Simulation summary

Task: estimate the HSE06 on r2SCAN geometries result for an H atom (neighbours Zn at 1.71 Å (which has 3 O), In at 1.98 Å (4 O); nearest O at 2.72 and 2.80 Å) at an O vacancy holding one H (charge 0; as H on metal; the missing O was bonded to 1 In, 1 Ga and 1 Zn; nearest metals Zn at 1.7 Å, Ga at 2.0 Å, In at 2.6 Å, Ga at 3.1 Å and Ga at 3.3 Å) in amorphous multicomponent oxide with In, Ga and Zn cations in a mole ratio of 1:2:1 (remark: not checked against measurements; a learned potential made the glass; it may ionize in a larger cell; this form is never the stable one in HSE06).
Answer: ¹H isotropic hyperfine coupling constant 79 MHz, ¹H hyperfine coupling tensor principal component (smallest in magnitude) 71.0 MHz, principal ¹H hyperfine coupling constant of intermediate magnitude 71.0 MHz and largest-magnitude eigenvalue of the ¹H hyperfine matrix 94.0 MHz

Q: What does LAK on r2SCAN geometries give for an H atom (neighbours Ga at 1.64 Å (which has 4 O), Zn at 1.68 Å (3 O); nearest O at 2.43 and 2.59 Å) at an O vacancy holding one H (charge 0; as H on metal; the missing O was bonded to 1 In, 1 Ga and 2 Zn; nearest metals Zn at 1.9 Å, Ga at 1.9 Å, Zn at 2.4 Å, In at 2.4 Å and Ga at 2.6 Å) in amorphous multicomponent oxide with In, Ga and Zn cations in a mole ratio of 3:2:1 (remark: not checked against measurements; a learned potential made the glass; this form is never the stable one in HSE06)?
A: The ¹H isotropic hyperfine coupling constant is 15.8 MHz, the ¹H hyperfine coupling tensor principal component (smallest in magnitude) is 12.4 MHz, the principal ¹H hyperfine coupling constant of intermediate magnitude is 13.6 MHz and the largest-magnitude eigenvalue of the ¹H hyperfine matrix is 21.4 MHz.